Crystal; Functional; Remark; Gibbs free energy change on adsorption (harmonic) at 200 °C and 10 Pa [eV]; Gibbs free energy change on adsorption (harmonic) at 300 °C and 10 Pa [eV]; Gibbs free energy change on adsorption (harmonic) at 400 °C and 10 Pa [eV]
SiH₂Br₂(ads) on Mo(321); r²SCAN+rVV10//rev-vdW-DF2; "the same calculation in rev-vdW-DF2 missed its lab check on binding energies; some starts fell apart, so it may be short-lived"; 0.07; 0.32; 0.56